Calculated properties

When Ti3V3MoMn (space group R-3, no. 148) is calculated with hybrid DFT (HSE06), the volume is 14.4 Å³ per atom. We ran DFT (LDA) on CaRhPtSi2 (space group I-4m2, no. 119) and found that its volume is 16.2 Å³ per atom.